First-principles data

Within transition-state theory on rev-vdW-DF2//r2SCAN+rVV10, the reaction SiMe3(NMe2) → SiMe3* + NMe2* (opening one of the surface's Si-O bonds; SiMe3(NMe2) = (dimethylamino)trimethylsilane) on α-cristobalite SiO2(101) with 4.9 Si-H per nm² (1.63 nm² cell, gas at 10 Pa) (remark: this method missed its lab check on sticking probabilities; with estimated vibrations) is found to have a log10[k(250 °C)/s⁻¹] for the adsorbed precursor state reacting of -7.9.
Within HSE06 on r2SCAN geometries, an In atom (with a share of the trapped electrons; neighbours O at 2.26, 2.41, 2.52 and 2.54 Å; nearest metal In at 3.18 Å; 2.66 Å from the defect) at interstitial H (charge -1; as a hydroxyl; nearest metals Zn at 2.6 Å, In at 2.7 Å, In at 2.7 Å, In at 2.7 Å and In at 2.9 Å) in amorphous InGaZnO4 cooled from the melt at 270 K/ps (remark: such values missed their lab check, which had only other elements; a learned potential made the glass; it may ionize in a larger cell; metals trap two of the electrons, and in HSE06 such forms are almost never as stable as charge +1) is found to have a ¹¹⁵In NMR quadrupolar coupling parameter C_Q of -205 MHz and a η (EFG) of 0.41.
The etch step (*Si)2CCl2 + HCl(g) → (*Si)CHCl2 + *SiCl (HCl breaking the C-Si back bond; once the site has reacted with 1 Cl2; C in place of the reacting Si atom) on (2×1)-reconstructed Si(100) surface with each dimer atom capped by a single Cl (periodic slab with a lateral area of 1.18 nm²) was studied in transition-state theory on HSE06-D3(BJ)//r2SCAN+rVV10 with a CCSD(T) cluster correction (remark: r2SCAN+rVV10 missed its lab check on barriers; a lower path may exist; includes the strain of a crowded layer), where its log10 reaction rate (s⁻¹ per free site, from gas, 1 Torr, 25 °C) equals -36.7, its log10 reaction rate (s⁻¹ per free site, from gas, 1 Torr, 250 °C) equals -19.7, its log10 reaction rate (s⁻¹ per free site, from gas, 1 Torr, 600 °C) equals -10.5, its log10 of the elementary-step rate constant in s⁻¹ from the adsorbed state at T = 25 °C equals -31.0 and its log10 of the elementary-step rate constant in s⁻¹ from the adsorbed state at T = 250 °C equals -13.2.
Sc-doped polar orthorhombic HfO2 (Pca2₁) with Sc on 6.25% of cation sites and charge-compensating vacancies on 1.56% of O sites ((001)-oriented film at -1% biaxial strain, single Hf30Sc2O63 special quasirandom structure) was studied in r2SCAN+rVV10 (remark: not checked against measurements), where its unit-cell parameter a equals 5.172 Å, its b lattice parameter equals 4.969 Å and its lattice constant c equals 5.088 Å.
BuNH2 adsorbed on bare Ru(0001) (associative (non-dissociative) adsorption at 0.99 nm⁻²) was studied in rev-vdW-DF2, where its length of the shortest adsorbate-to-surface N-Ru bond equals 2.21 Å.
Within rev-vdW-DF2, CF2 adsorbed on Mo(110)-(2×1)-O with 0.5 ML O in threefold hollows (associative (non-dissociative) adsorption at 0.89 nm⁻²) is found to have a length of the shortest adsorbate-to-surface C-Mo bond of 2.12 Å.
Within ωB97M-V//ωB97X-D3(BJ), the InClI⁺ + Cl + 2e⁻ channel in electron ionization of gaseous InCl2I (remark: not checked against measurements) is found to have a thermochemical reaction threshold ΔE(0 K) of 11.37 eV.